Calculations on AsBiIn4PSb (#6) with PBEsol+D3 yield an energy of mixing from In4PAsSb2 and In4PAsBi2 in the Amm2 structure of 1.755 meV/atom.